At the HSE06 on r2SCAN geometries level, an H atom (neighbours Zn at 1.68 Å (which has 4 O), Ga at 2.11 Å (5 O); nearest O at 2.34 and 2.36 Å) with the most spin in its sphere at interstitial H (charge 0; as H on metal; nearest metals Zn at 1.7 Å, Ga at 2.1 Å, Ga at 2.6 Å, In at 2.9 Å and In at 3.3 Å) in a-InGaZnO4 model prepared by cooling at 3 K/ps (remark: a learned potential made the glass; the structure isn't a minimum in HSE06; this form is never the stable one in HSE06) shows an isotropic hyperfine constant A_iso of ¹H of 901 MHz, a ¹H A-tensor principal value (smallest by absolute value) of 898 MHz, a ¹H hyperfine interaction along the principal axis of second-strongest coupling of 900 MHz and a ¹H A-tensor principal value (largest by absolute value) of 905 MHz.